Computed values

crystal	space group	case	theory	result
B2 SmZn(111) surface	-	Zn-terminated, with Sm beneath and, on the other side, Sm-terminated, with Zn beneath	r2SCAN meta-GGA	mean surface excess energy per unit area 1.17 J/m2; isotropic part of the mean tensile surface stress 0.9 N/m
BaNi4O8	R-3m	(01-15) surface, ending in half a plane of O over 2 Ni and, on the other side, ending in half a plane of O over 2 O and BaNi2	r2SCAN meta-GGA	mean surface excess energy per unit area 0.95 J/m2; isotropic part of the mean tensile surface stress 0.6 N/m
CaPt$_2$Ge$_2$(001) surface	P4/nmm	Ca-terminated, with Pt beneath and, on the other side, Ge-terminated, with 2 Pt beneath	r2SCAN meta-GGA	mean surface excess energy per unit area 1.13 J/m2; isotropic part of the mean tensile surface stress -0.3 N/m
BaPtSb(10$\bar{1}$0) surface	P$\bar{6}$m2	terminated by half a plane of Pt, with Sb beneath and, on the other side, terminated by half a plane of Pt, with Ba beneath	r2SCAN+rVV10	mean surface excess energy per unit area 1.12 J/m2; isotropic part of the mean tensile surface stress 0.0 N/m
Sr6Zn2N	P21/c	(001) surface, ending in 2 Sr over N and, on the other side, ending in Sr over 2 Zn	r2SCAN meta-GGA	mean surface excess energy per unit area 0.51 J/m2; isotropic part of the mean tensile surface stress 0.3 N/m
La$_6$Ti$_3$O$_5$Se$_9$(201) surface	C2/m	O-terminated, with La, half a plane of Se and La beneath and, on the other side, terminated by half a plane of Se, with Ti, 2 Se and TiSe beneath	r2SCAN meta-GGA	mean surface excess energy per unit area 0.74 J/m2; isotropic part of the mean tensile surface stress 0.8 N/m
Sr$_2$Ru$_2$GeSi(001) surface	P4mm	Sr-terminated, with Ge beneath and, on the other side, Sr-terminated, with Si beneath	r2SCAN meta-GGA	mean surface excess energy per unit area 0.25 J/m2; isotropic part of the mean tensile surface stress 0.6 N/m
sulvanite-type copper tantalum sulfide(111) surface	P$\bar{4}$3m	Ta-terminated, with 3 S beneath and, on the other side, terminated by 3 Cu, with S beneath	r2SCAN meta-GGA	mean surface excess energy per unit area 0.74 J/m2; isotropic part of the mean tensile surface stress 0.4 N/m
Ca10Bi4O3	I4/mmm	(001) surface, ending in CaBi over Ca2O and, on the other side, ending in O over 2 Ca	r2SCAN+rVV10	mean surface excess energy per unit area 0.48 J/m2; isotropic part of the mean tensile surface stress 0.9 N/m
antiperovskite Ce$_3$AlN(100) surface	Pm$\bar{3}$m	Ce$_2$N-terminated, with CeAl beneath and, on the other side, CeAl-terminated, with Ce$_2$N beneath	r2SCAN meta-GGA	mean surface excess energy per unit area 0.94 J/m2; isotropic part of the mean tensile surface stress 0.7 N/m
Sc$_2$Co$_3$Ir(01$\bar{1}$2) surface	R$\bar{3}$m	terminated by 2 Co, with Sc beneath and, on the other side, Sc-terminated, with CoIr beneath	r2SCAN meta-GGA	mean surface excess energy per unit area 2.13 J/m2; isotropic part of the mean tensile surface stress 1.9 N/m
AlV$_2$O$_4$(101) surface	I4$_1$/amd	V-terminated, with Al beneath and, on the other side, Al-terminated, with 4 O beneath	r2SCAN meta-GGA	mean surface excess energy per unit area 2.25 J/m2; isotropic part of the mean tensile surface stress 0.1 N/m
Y$_3$Cu$_4$Sn$_4$(001) surface	Immm	terminated by half a plane of Y, with 2 Cu beneath and, on the other side, terminated by half a plane of Y, with YSn$_2$ beneath	r2SCAN meta-GGA	mean surface excess energy per unit area 1.29 J/m2; isotropic part of the mean tensile surface stress 0.2 N/m
Rb$_4$CdBr$_6$(10$\bar{1}$1) surface	R$\bar{3}$c	Br-terminated, with 2 Rb beneath and, on the other side, Rb-terminated, with Br beneath	r2SCAN+rVV10	mean surface excess energy per unit area 0.27 J/m2; occupied surface-state energy referenced to the valence band top 0.27 eV; isotropic part of the mean tensile surface stress 0.1 N/m
SrMnRuAs$_2$(103) surface	I$\bar{4}$m2	terminated by half a plane of Mn, with Ru beneath and, on the other side, terminated by half a plane of Mn, with As beneath	r2SCAN meta-GGA	mean surface excess energy per unit area 0.89 J/m2; isotropic part of the mean tensile surface stress 0.9 N/m
TmCo$_4$B(10$\bar{1}$0) surface	P6/mmm	CoB-terminated, with 4 Co beneath and, on the other side, Tm$_2$Co$_2$-terminated, with CoB beneath	r2SCAN meta-GGA	mean surface excess energy per unit area 2.22 J/m2; isotropic part of the mean tensile surface stress 1.8 N/m
C15b YMgNi$_4$(100) surface	-	terminated by 2 Ni, with Y beneath and, on the other side, Mg-terminated, with 2 Ni beneath	r2SCAN meta-GGA	mean surface excess energy per unit area 1.90 J/m2; isotropic part of the mean tensile surface stress 1.4 N/m
La4Ni3O10	I4/mmm	(103) surface, ending in NiO over O and, on the other side, ending in O over NiO	r2SCAN meta-GGA	mean surface excess energy per unit area 1.36 J/m2; isotropic part of the mean tensile surface stress 0.9 N/m
Mg17GaAl11	Cm	(001) surface, ending in half a plane of Mg over 2 Mg, 2 Al, Mg, 2 Mg, Mg and 3 Al and, on the other side, ending in half a plane of Mg over 2 Al, Mg, 2 Mg, Mg and GaAl2	r2SCAN meta-GGA	mean surface excess energy per unit area 0.80 J/m2; isotropic part of the mean tensile surface stress 1.2 N/m
VWO$_4$(110) surface	Cmmm	O-terminated, with W beneath and, on the other side, O-terminated, with V beneath	r2SCAN meta-GGA	mean surface excess energy per unit area 1.32 J/m2; isotropic part of the mean tensile surface stress -0.6 N/m
La$_3$NiIr$_2$Zn$_3$(10$\bar{1}$0) surface	P$\bar{6}$2m	Ir-terminated, with La beneath and, on the other side, Zn-terminated, with LaNiZn beneath	r2SCAN meta-GGA	mean surface excess energy per unit area 0.99 J/m2; isotropic part of the mean tensile surface stress 0.5 N/m
Ca$_5$Cu$_6$O$_{12}$(001) surface	P2/c	Cu-terminated, with O and Ca beneath and, on the other side, O-terminated, with Ca beneath	r2SCAN meta-GGA	mean surface excess energy per unit area 1.38 J/m2; isotropic part of the mean tensile surface stress 0.2 N/m
Cd$_2$ZnTe$_3$(101) surface	Cc	Te-terminated, with Cd$_2$ZnTe beneath	r2SCAN+rVV10	mean surface excess energy per unit area 0.39 J/m2; isotropic part of the mean tensile surface stress 0.3 N/m
VMoC(01$\bar{1}$1) surface	P3m1	Mo-terminated, with C beneath and, on the other side, V-terminated, with C beneath	r2SCAN meta-GGA	mean surface excess energy per unit area 2.36 J/m2; isotropic part of the mean tensile surface stress 1.9 N/m
Zn$_2$InGa$_2$(001) surface	I4/mmm	In-terminated, with Zn beneath and, on the other side, Zn-terminated, with 2 Ga beneath	r2SCAN meta-GGA	mean surface excess energy per unit area 0.93 J/m2; isotropic part of the mean tensile surface stress -0.1 N/m
B2 LuCd(100) surface	-	Cd-terminated, with Lu beneath and, on the other side, Lu-terminated, with Cd beneath	r2SCAN meta-GGA	mean surface excess energy per unit area 1.34 J/m2; isotropic part of the mean tensile surface stress 1.3 N/m
CaYCu$_4$Si$_4$(100) surface	P4/mmm	CaCu$_2$Si$_2$-terminated, with YCu$_2$Si$_2$ beneath and, on the other side, YCu$_2$Si$_2$-terminated, with CaCu$_2$Si$_2$ beneath	r2SCAN meta-GGA	mean surface excess energy per unit area 1.56 J/m2; isotropic part of the mean tensile surface stress 1.5 N/m
Cu$_3$SiO$_4$(112) surface	I$\bar{4}$2m	terminated by half a plane of O, with Cu$_3$Si beneath and, on the other side, terminated by half a plane of O, with 3 O beneath	r2SCAN meta-GGA	mean surface excess energy per unit area 0.73 J/m2; isotropic part of the mean tensile surface stress 1.0 N/m
GdAg$_2$Si$_2$(001) surface	I4/mmm	terminated by 2 Ag, with Si beneath and, on the other side, Si-terminated, with Gd beneath	r2SCAN meta-GGA	mean surface excess energy per unit area 1.31 J/m2; isotropic part of the mean tensile surface stress 1.3 N/m
UNiAl	P-62m	(10-10) surface, ending in U over Ni	r2SCAN meta-GGA	mean surface excess energy per unit area 1.64 J/m2; isotropic part of the mean tensile surface stress 1.6 N/m
MnIr$_5$Al$_4$(100) surface	P4/mmm	terminated by 5 Ir, with MnAl$_4$ beneath and, on the other side, MnAl$_4$-terminated, with 5 Ir beneath	r2SCAN meta-GGA	mean surface excess energy per unit area 3.16 J/m2; isotropic part of the mean tensile surface stress 3.3 N/m
SrPdGe$_2$Si(001) surface	I4mm	terminated by half a plane of Sr, with Si beneath and, on the other side, terminated by half a plane of Sr, with Pd beneath	r2SCAN meta-GGA	mean surface excess energy per unit area 1.17 J/m2; isotropic part of the mean tensile surface stress -0.1 N/m